DFT results

Task: estimate the GGA-PBE result for Ni2AlSi [Fm-3m].
Answer: formation energy -0.53 eV per atom

Task: estimate the r2SCAN+rVV10 result for GdNiZnGa2Al [Cmcm].
Answer: volume 16.5 Å³ per atom

Q: What does GGA-PBE give for alpha-aluminum orthophosphate?
A: The magnetic moment is 0.00 μB per atom.

Task: estimate the PBE with spin-orbit coupling in second variation result for Co2RhPt [P4/mmm].
Answer: orbital moment of the most magnetic atom in PBE 0.087 μB

Task: estimate the HSE result for CaCO3 [P3221].
Answer: calculated band gap 7.28 eV

Task: estimate the HSE result for Li2FeO3 [Fdd2].
Answer: calculated least direct gap 2.37 eV and density 3.85 g/cm³

Q: What does r2SCAN+rVV10 give for CsGeBrCl2 [Cm]?
A: The volume is 32.1 Å³ per atom.

Task: estimate the r2SCAN+U+rVV10 result for Ra2CrWO6 [Cmc21].
Answer: formation energy -2.69 eV per atom